Computed values

## the insertion of CCl2 into H3C-SiH3
OrbMol (a learned potential, on PBE0 structures) results
energy barrier of the insertion reaction: 54.94 kJ mol⁻¹
E(products) − E(reactants): -282.49 kJ mol⁻¹
E<sub>T</sub> − E<sub>S</sub> of the attacking species: 85.03 kJ mol⁻¹

## (10-15) grain boundary in Ru with S at interstitial site 1 and a vacancy at the compressed site
PET-MAD (a learned potential) results
segregation energy per defect: -1.39 eV
grain-boundary energy γ<sub>GB</sub>: 1.41 J/m^2
GB excess volume: 0.652 Å

## Ga-doped a-Ti<sub>0.50</sub>Si<sub>0.50</sub>/Si contact (sample 6, dopant on Si site 1 in plane 4, with 4 Si neighbors)
r2SCAN results
dopant-induced volume change: 1.47 Å^3
energy change remaining after removal of the dopant: 0.00013 eV
magnitude of the residual volume change after removing the dopant: 0.15 Å^3

## oxygen on Zr(0001), after 1 L of O2 at 450 K
kinetic Monte Carlo on BEEF-vdW (Quantum ESPRESSO) results
coverage of adsorbed oxygen: 0.22 ML

## Mo Σ3(110) twist GB with N_i (site 1) + N_i (site 2)
PET-MAD (a learned potential) results
segregation energy per defect: -1.07 eV
grain-boundary energy γ<sub>GB</sub>: -0.973 J/m^2
GB excess volume: 0.434 Å

## 2-fold supercell of the Σ5(210) boundary in Cu with O segregated interstitially at positions 1 and 2
PET-MAD (a learned potential) results
segregation energy per defect: -0.994 eV
grain-boundary energy γ<sub>GB</sub>: -0.144 J/m^2
GB excess volume: 0.832 Å

## oxygen adlayer on Pt(111)
HSE06 (our DFT code) results
oxygen adsorption energy (θ = 1/4 ML): -1.10 eV
differential adsorption energy of oxygen on going from 1/4 to 1/2 monolayer: -0.64 eV
oxygen adsorption energy for the coverage step from 1/2 to 1 ML: 0.649 eV
work-function change Δφ at 1/4 monolayer: 0.15 eV

## Ir Σ5(210) GB (×2 cell) + B_i (site 1) + Si_i (site 2)
PET-MAD (a learned potential) results
segregation energy per defect: -1.09 eV
grain-boundary energy γ<sub>GB</sub>: 0.326 J/m^2
GB excess volume: 0.826 Å